DFT (PBE) gives Al2Fe2Co [C2/m] (remark: doubtful: the cell and its end members may not have kept one structure) an alloy formation enthalpy from the I4/m parent compounds Fe4Co and Al4Co of -136.0 meV per atom.